First-principles data

With PBE+D3(BJ)+SOC, we obtain for CuPt-ordered GaP0.5As0.5(11-20) surface (4.0 Å slab) a conduction band minimum below the vacuum level of 3.64 eV.